Simulation summary

H-passivated Si(100)-2×1 surface made up of H–Si–Si–H dimers, band of the antisymmetric C-H stretch of CH3 bonded to Al (4 modes per cell) at the reacting site after the step Si-H* + AlMe3 → Si-AlMe2* + CH4, 1.2 nm² cell
functional: rev-vdW-DF2
remark: the product may have lower forms
intensity-weighted harmonic frequency ΣI_iω_i/ΣI_i: 2998 1/cm